Computed values

1. Al(CH3)2Cl/Pd(111) (clean surface), molecular adsorption, coverage 0.95 nm⁻²: r2SCAN+rVV10 (remark: partly dissociated, with a bond stretched by over 18%) shortest Al-Pd bond length between adsorbate and surface 2.42 angstrom, shortest Cl-Pd bond length between adsorbate and surface 2.49 angstrom, shortest C-Pd bond length between adsorbate and surface 2.12 angstrom, largest Al-C bond length change upon adsorption 0.379 angstrom, largest Al-Cl bond length change upon adsorption 0.129 angstrom, largest C-H bond length change upon adsorption 0.012 angstrom